First-principles data

MoPd₂ (#139)
functional: r²SCAN
basal-plane ρλ: 19.54 10⁻¹⁶ Ω m²
ρλ along the c-axis: 14.35 10⁻¹⁶ Ω m²

Ag₂Cu (#139)
functional: GGA-PBEsol
basal-plane ρλ: 8.231 10⁻¹⁶ Ω m²
ρλ along the c-axis: 8.561 10⁻¹⁶ Ω m²